DFT results

compound, space group, system, method, result, experiment
orthorhombic SnW3O8, "Immm, orthorhombic", -, PBEsol, V/N 11.5 A^3/atom, -
trigonal tellurium, "P3121, trigonal", "(0001) surface, 11.9 Å film", PBEsol, electron affinity χ 5.00 eV, Te (P3121): electron affinity 4.6 eV